Calculated properties

Within r2SCAN+rVV10, GaNaTe2 (Pna21) is found to have a calculated smallest direct band-gap energy Eg,dir of 2.10 eV.

Cs2Ti2O5 (C2/m) was studied in the Bethe-Salpeter equation (on r2SCAN's bands), where its Eb^BSE (lowest singlet exciton) equals 1.443 eV, its E(first bright exciton) − E(S1) equals 0.000 meV, its E(first non-dark singlet) − E(S1) equals 0.000 meV, its first bright exciton's total oscillator strength equals 0.14 per nm³, its lowest bright exciton oscillator strength for optimally polarised light equals 0.4 per nm³ and its exciton singlet–triplet splitting equals 40.5 meV.

Within r2SCAN, of the electrons alone, at long wavelengths, NaSiBO4 (R3c) is found to have a birefringence δ of 0.000 and a refr. index of 1.470. In experiments on NaSiBO4 (isometric), the refractive index is 1.572 (at 589 nm).

Pb2Na3Cl7 (C2/m) was studied in r2SCAN+rVV10 (remark: without LO-TO splitting), where its top zone-centre optical mode equals 241 cm-1.

cubic K2LiAlF6 (Fm-3m) was studied in HSE06, where its calculated energy gap equals 10.2 eV.

Within r2SCAN+D4, SbO2F (C2/c) is found to have a total magnetic moment per atom of 0.0 μB/atom.

Within r²SCAN, CaW2O6 (Pmn21) is found to have a ρ of 7.40 g/cm3, a ΔE vs. competing phases of 70 meV atom⁻¹, an atomization energy per atom of 6.44 eV atom⁻¹ and a DOS at the Fermi level of 0.23 per eV per atom.

Li2SbO4B (Cc) was studied in r²SCAN, where its ρ equals 3.13 g/cm3, its ΔE vs. competing phases equals 39 meV atom⁻¹ and its atomization energy per atom equals 5.02 eV atom⁻¹.

BaN3F (P63/mmc) was studied in r²SCAN, where its formation energy per atom equals -1.4 eV atom⁻¹.

Within r²SCAN, Cs2BiCuBr6 (Fm-3m) is found to have a total magnetic moment per atom of 0.0 μB/atom.

Within HSE06, HfCuTlSe3 (Cmcm) is found to have a formation energy per atom of -1.0 eV atom⁻¹.

Within PBEsol, InAc3N (Pm-3m) is found to have a ρel-ph (T = 300 K, lowest-resistivity direction) of 35.37 μΩ-cm, a ρ_max/ρ_min over crystal directions of 1.00, a phonon contribution to the electrical resistivity at 77 K (Ziman formula) of 6.75 μΩ-cm, a relative temperature coefficient of the electron-phonon resistivity, d(ln ρ)/dT, at room temperature of 0.36 % per K, a Drude scattering time τ at room temperature of 10.8 fs and a ħω_p (PBEsol) of 3.59 eV.

AgSr2 (I4/mmm) was studied in vdW-DF-cx, where its total magnetic moment per atom equals 0.0 μB/atom.

CsCr2NS2 (Pmm2) was studied in HSE06, where its calculated smallest direct band-gap energy Eg,dir equals 1.20 eV.

Within r²SCAN, PtSiS (Pmn21) is found to have a static dielectric constant of 18.

B2 CuPd (Pm-3m) was studied in r²SCAN, where its ħω_p (r²SCAN) equals 5.99 eV, its line resistivity at 8 nm linewidth and 300 K (square cross-section, r2SCAN) equals 21.6 μΩ-cm, its r2SCAN electron-phonon resistivity at 77 K in the Ziman approximation equals 0.62 μΩ-cm, its phonon-limited (1/ρ)(dρ/dT) at room temperature from r2SCAN equals 0.36 % per K, its Drude relaxation time at room temperature (r2SCAN) equals 36.7 fs and its ratio of the largest to the smallest principal resistivity calculated with r2SCAN equals 1.

Within r²SCAN, orthorhombic SnCaO3 is found to have a total magnetic moment per atom of 0.0 μB/atom.

B3 AlSb was studied in r²SCAN, where its ρ equals 4.19 g/cm3, its ΔE vs. competing phases equals -270 meV atom⁻¹ and its atomization energy per atom equals 3.34 eV atom⁻¹. Experiment gives it a density of 4.26 g/cm³ (cubic, 298 K) and a cohesive energy of 652 kJ/mol (heats of formation).

ZrSBr (Pmmn) (wavelength: 633, thickness: 10) was studied in r2SCAN+rVV10, where its CIE b* equals 6, its C* value in CIELAB colour space equals 21, its solar absorption efficiency of a flat surface equals 58 %, its luminous transmittance T_lum at a film thickness of 10 nm equals 85 % and its spectral width of the hyperbolic region equals 1.91 eV.

Within PBEsol, of the electrons alone, at long wavelengths, UB2O6 (C2/c) is found to have a refr. index of 1.813 and a birefringence δ of 0.236.

Within PBEsol, at 300 K with vibrations, La3Th5P8 (R-3m) is found to have a V(300 K) from PBEsol including phonons of 25.38 Å³/atom.

Within r2SCAN, from the Fermi surface, Fe3Nb3C (Fd-3m) is found to have an average plasma frequency of 1.75 eV.

Ga12Rb2Se13 (P-6) was studied in r2SCAN+rVV10, where its formation energy per atom equals -0.8 eV atom⁻¹.

La3Ta2N6 (I4/mmm) was studied in r²SCAN, where its phonon-limited resistivity at room temperature along the most conductive direction (r2SCAN) equals 34.30 μΩ-cm.